Computed values

Quantum ESPRESSO (PBE, equivalent core) predicts that the HO-Si(O)-O-Si-CH₃ dimer structure (ε = +0.5%) has a O 1s shift of 0.48 eV and a Si 2p shift of the right atom of 1.24 eV.
r2SCAN+rVV10 predicts that the (001) surface of CsOs2B2 (I4/mmm) has a work function of 1.4 eV.